| Crystal | Symmetry | Case | Theory | Remark | Direct multiphonon capture cross-section at 300 K (electron capture at charge -1) [cm²] |
|---|---|---|---|---|---|
| α-alumina | R-3c | rhodium at the aluminum position, spin state with total moment 1 μB for defect charge -1 and 2 μB for defect charge -2 | DD-r2SCAN + one-dimensional multiphonon theory with HSE06 coupling | such values missed their lab check badly, and real capture can be far faster | 2.1e-19 |